Simulation summary

According to r2SCAN+rVV10, Rb2LiSc3S6 in R-3m has a formation energy of -2.0 eV/atom.